| Crystal | Space group | Case | Theory | Remark | Result |
|---|---|---|---|---|---|
| PdS (palladium sulfide) | P42/mmc | (101) surface, 9.1 Å thick film | TASK | - | electron affinity (EA) 4.9 eV |
| SrPb2SnO | P4/mmm | - | optPBE-vdW | - | formation energy from the elements -0.9 eV/atom |
| Rb2PdF2Cl2 | Cmmm | Cl_i^{×}, supercell of 28 atoms | vdW-DF2 | - | calculated occupied-unoccupied gap 0.166 eV |
| Sr2CrN3 | P-1 | (001) surface, 12.1 Å thick film | DFT-r2SCAN | - | surface energy γ 1.0 J/m^2 |
| Cu2CrS4 | - | Au substituting for Cu in a sheet, 1 in 8 | DFT-PBEsol | - | electron affinity (EA) 5.0 eV |
| Fr2Ag4Cu2Te3S | Cm | - | DFT-HSE06 | doubtful: it relaxed to a cell whose proportions differ from the given one's by over 8% | mixing enthalpy with respect to C2/m FrAg2CuTe2 and C2/m FrAg2CuS2 5.048 meV per atom |
| TiV2 | I4/mmm | (110) surface, 6.4 Å thick film | DFT-PBEsol | - | density of states within about 0.2 eV of the Fermi energy 1.784 states/eV per atom |
| Tl2ZnF4 | I4/mmm | (100) surface, 8.2 Å thick film | HISS | - | valence band maximum below the vacuum level 7.6 eV |